Simulation summary

Compound, Space group, Theory, Remark, Magnetization M [Bohr magnetons per atom]
triclinic sodium ruthenium oxide (NaRu2O4), P-1, r2SCAN+rVV10, -, 0.00
hexagonal palladium arsenide (Pd2As), P6_3/mmc, DFT (r2SCAN), -, 0.00
monoclinic HgCsSeF, C2/m, hybrid DFT (HSE06), -, 0.00
MgTiN2, R-3m, rev-vdW-DF2, -, 0.00
cubic HoPt intermetallic, Pm-3m, DFT (PBE), 4f moments left out, 0.00
trigonal rubidium silver bismuth iodide (Rb2AgBiI6), P-3, r2SCAN+rVV10, -, 0.00
hexagonal strontium indium phosphide (SrIn2P2), P6_3/mmc, DFT (r2SCAN), -, 0.00
cubic copper zirconium selenide (CuZr4Se8), F-43m, DFT (PBE), -, 0.00
monoclinic lithium chromium technetium oxide (Li4Cr2TcO7), Cm, r2SCAN+rVV10, -, 0.00
Ta2Mo3B4, Immm, DFT (PBE), -, 0.00
orthorhombic sodium strontium iron fluoride (NaSrFeF6), P2_12_12_1, DFT (r2SCAN), the magnetic order is undecided, 0.56
aluminium phosphate-5, P6cc, r2SCAN+rVV10, -, 0.00
orthorhombic molybdenum ruthenium boride (MoRu2B), Cmcm, DFT (r2SCAN), -, 0.00
tetragonal cesium sodium gold sulfide (CsNa2AuS2), I4mm, hybrid DFT (HSE06), -, 0.00
tetragonal copper cadmium fluoride (CuCdF4), I4/mcm, DFT (r2SCAN), -, 0.00
monoclinic LiMgCN5, P2/m, r2SCAN+rVV10, -, 0.00